| Compound | Symmetry | System | Functional | Remark | Result |
|---|---|---|---|---|---|
| SrCuO2 | Cmcm | Nb substituting for Cu, 1 in 8 | DFT-PBEsol | - | density of electronic states g(E) within roughly 0.4 eV on either side of the Fermi level 0.243 states/eV per atom |
| intermetallic Pt$_9$Cu$_2$In | P4/mmm, tetragonal | neutral Cu on the Pt site (Cu$_\text{Pt}$) (site 2 of 4), 24-atom host supercell | DFT-PBEsol | - | density of electronic states g(E) within roughly 0.4 eV on either side of the Fermi level 0.830 states/eV per atom |
| LaCu6In6 | C2/m | Ni substituting for Cu (site 1 of 2), 1 in 12 | DFT (r2SCAN) | - | density of electronic states g(E) within roughly 0.4 eV on either side of the Fermi level 0.281 states/eV per atom |
| intermetallic ZrNi$_8$Zn$_3$ | P3m1, trigonal | Cd dopant on a Zn site (Cd$_\text{Zn}$) (next to 12 Ni, 1 Zn and 3 Zr), 1/9 substitution | HISS | - | density of electronic states g(E) within roughly 0.4 eV on either side of the Fermi level 0.495 states/eV per atom |
| intermetallic Sc$_5$Pd$_2$Au | I4/mcm, tetragonal | Zr dopant on a Sc site (Zr$_\text{Sc}$) (12-fold site), 1/20 substitution | AM05 | - | density of electronic states g(E) within roughly 0.4 eV on either side of the Fermi level 1.214 states/eV per atom |
| Hf5Si3 | P63/mcm | Sc substituting for Hf (15-fold site), 10% Sc | hybrid DFT (HSE06) | - | density of electronic states g(E) within roughly 0.4 eV on either side of the Fermi level 0.361 states/eV per atom |
| Hf4SSe6Te | P3m1 | - | r2SCAN+SOC | - | density of electronic states g(E) within roughly 0.4 eV on either side of the Fermi level 0.183 states/eV per atom |
| calcium rhodium tin antimonide Ca$_2$Rh$_4$Sn$_3$Sb | P$\bar{4}$m2, tetragonal | - | MVS | - | density of electronic states g(E) within roughly 0.4 eV on either side of the Fermi level 0.476 states/eV per atom |
| intermetallic Ta$_5$Mo$_4$ | P$\bar{3}$m1, trigonal | Hf dopant on a Ta site (Hf$_\text{Ta}$) (site 3 of 3), 1/20 substitution | SG4 | - | density of electronic states g(E) within roughly 0.4 eV on either side of the Fermi level 0.848 states/eV per atom |
| C4 Hf3 N1 Zr2 | R$\bar{3}$m, rhombohedral | O dopant on a N site (O$_\text{N}$), 1/4 substitution | DFT-PBEsol | - | density of electronic states g(E) within roughly 0.4 eV on either side of the Fermi level 0.202 states/eV per atom |
| intermetallic Sr$_3$Pd$_7$In$_2$ | R$\bar{3}$m, rhombohedral | Ba dopant on a Sr site (Ba$_\text{Sr}$) (20-fold site), 1/12 substitution | r2SCAN+SOC | - | density of electronic states g(E) within roughly 0.4 eV on either side of the Fermi level 0.415 states/eV per atom |
| tantalum iridium silicide TaIrSi | Pnma, orthorhombic | Mo dopant on a Ta site (Mo$_\text{Ta}$), 1/8 substitution | TM | - | density of electronic states g(E) within roughly 0.4 eV on either side of the Fermi level 0.366 states/eV per atom |
| D019 Ti$_3$In | P6$_3$/mmc, hexagonal | - | r2SCAN+rVV10 | - | density of electronic states g(E) within roughly 0.4 eV on either side of the Fermi level 1.112 states/eV per atom |
| intermetallic PtAg$_3$ | Pm$\bar{3}$m, cubic | - | hybrid DFT (HSE06) | doubtful | density of electronic states g(E) within roughly 0.4 eV on either side of the Fermi level 0.214 states/eV per atom |
| intermetallic Pt$_5$Zn$_2$Al | Pbam, orthorhombic | - | DFT-PBEsol | - | density of electronic states g(E) within roughly 0.4 eV on either side of the Fermi level 0.385 states/eV per atom |
| Mo3 S6 Se2 Ti1 | Pmm2, orthorhombic | neutral S vacancy (V$_\text{S}$) (next to 2 Mo and 1 Ti), 24-atom host supercell | r2SCAN+D3(BJ) | - | density of electronic states g(E) within roughly 0.4 eV on either side of the Fermi level 0.215 states/eV per atom |
| Zr3Sb4 | I4/mmm | Nb substituting for Zr (14-fold site), 1 in 15 | DFT (r2SCAN) | - | density of electronic states g(E) within roughly 0.4 eV on either side of the Fermi level 0.505 states/eV per atom |
| gamma2-Mn$_5$Al$_8$ | R3m, rhombohedral | Mo dopant on a Mn site (Mo$_\text{Mn}$) (next to 7 Al and 5 Mn), 1/10 substitution | MGGAC | - | density of electronic states g(E) within roughly 0.4 eV on either side of the Fermi level 0.460 states/eV per atom; spin polarization near E$_F$ -22.04 %; total magnetization of the cell 27.89 Bohr magnetons; largest on-site spin moment 3.408 Bohr magnetons |
| Hf4Ti3C2N5 | R3m | - | r2SCAN+SOC | - | density of electronic states g(E) within roughly 0.4 eV on either side of the Fermi level 0.302 states/eV per atom |
| Nb$_2$GaC MAX phase | - | - | TM | - | density of electronic states g(E) within roughly 0.4 eV on either side of the Fermi level 0.399 states/eV per atom |
| W4Mo5 | I4/mmm | - | optB88-vdW | - | density of electronic states g(E) within roughly 0.4 eV on either side of the Fermi level 0.596 states/eV per atom |
| IrRh2Pt | P4/mmm | Au substituting for Rh, 1 in 16 | r2SCAN+rVV10 | - | density of electronic states g(E) within roughly 0.4 eV on either side of the Fermi level 1.159 states/eV per atom |
| As1 C2 Ti3 | P6$_3$/mmc, hexagonal | neutral C vacancy (V$_\text{C}$), 48-atom host supercell | r2SCAN+D3(BJ) | - | density of electronic states g(E) within roughly 0.4 eV on either side of the Fermi level 0.436 states/eV per atom |
| cubic V$_4$GaSe$_8$ | - | - | r2SCAN+D3(BJ) | - | density of electronic states g(E) within roughly 0.4 eV on either side of the Fermi level 0.401 states/eV per atom; spin polarization near E$_F$ 19.99 %; largest on-site spin moment 1.359 Bohr magnetons |